Calculated properties

PbHgSeTe (space group Cm) | hybrid DFT (HSE06) | E_form -0.3 eV/atom
CoGeN2 (space group P63/mmc) | hybrid DFT (HSE06) | E_form 0.6 eV/atom
Zr2Ta2C3Si (space group Imm2) | rev-vdW-DF2 (remark: doubtful: it includes the strain energy of another functional's geometry) | E_form -0.5 eV/atom
Ti4IrAg (space group P4/mmm) | hybrid DFT (HSE06) | E_form -0.4 eV/atom
Ti4CN3 (space group R-3m) | DFT (r2SCAN) | E_form -1.7 eV/atom
magnesium platinum silicide MgPt6Si (space group P4/mmm) | MS2 | E_form -0.5 eV/atom
Pt-Ag-Sn compound PtAg4Sn (space group C2/m) | GAM | E_form -0.1 eV/atom
tungsten platinum sulfide WPt2S6 (space group C2/m) | hybrid DFT (HSE06) (remark: doubtful: it includes the strain energy of another functional's geometry) | E_form -0.3 eV/atom
W3NbSi2C6 (space group P3m1) | DFT (r2SCAN) | E_form 0.3 eV/atom
rubidium potassium sodium arsenide RbKNaAs (space group P6_3mc) | MS-PBEl | E_form -0.3 eV/atom
Ta-Al compound TaAl (space group Cmmm) | PET-OMAD-S (machine-learned potential) (remark: doubtful) | E_form -0.2 eV/atom [experiment: TaAl (phase not stated): formation enthalpy -19.2 kcal/mol (298 K)]
TiMoS3Te (space group P3m1) | mBEEF (remark: doubtful: it includes the strain energy of another functional's geometry) | E_form -0.9 eV/atom